Computed values

According to r²SCAN+rVV10, the point defect Al_As in arsenic(III) selenide in C2/m, #12 (Wyckoff position 4i, 6-fold coordinated by Se, average bond length 2.68 Å) (remark: this charge state isn't settled) has a nearest-neighbour distance dNN of Al (neighbour: Se), charge -2 of 2.50 Å and a displacement of Al from the lattice site in charge state -2 of 0.18 Å.
According to DD-RSH-CAM, the point defect Al_i in 3R-indium(II) selenide (remark: the guest may have taken a host atom's site; this charge state isn't settled) has a nearest-neighbour distance dNN of Al (neighbour: Se), charge +2 of 2.41 Å.